Calculated properties

| Formula | Symmetry | Theory | Atomic volume [A^3/atom] |
|---|---|---|---|
| Ag3In3Sn2 | Pmm2, orthorhombic | DFT-LDA | 21.7 |